Simulation summary

Crystal & Symmetry & System & Theory & Calculated Kane parameter E_p for the transition across the lowest direct bandgap [eV] \\
\hline
PdSeO3 & C2/m & gap: HSE06, wavelength: 589, thickness: 500 & r2SCAN+rVV10 & 0.00 \\
MgZrF6 & Fm-3m & gap: HSE06, wavelength: 589, thickness: 500 & DFT-r2SCAN & 0.00 \\
Sr3Al2P4 (strontium aluminum phosphide) & C2/c & gap: HSE06, wavelength: 589, thickness: 500 & DFT-r2SCAN & 0.00 \\
BaHfN2 (barium hafnium nitride) & P4/nmm & gap: HSE06, wavelength: 589, thickness: 500 & r2SCAN+rVV10 & 2.20 \\
hafnium tungstate (HfW2O8) & C2/c & gap: HSE06, wavelength: 589, thickness: 500 & DFT-r2SCAN & 0.00 \\
Sc2TiO5 & Cmc21 & gap: HSE06, wavelength: 589, thickness: 500 & DFT-r2SCAN & 0.34 \\
CdInAlO4 (cadmium indium aluminum oxide) & Cmcm & gap: HSE06, wavelength: 589, thickness: 500 & DFT-r2SCAN & 0.00 \\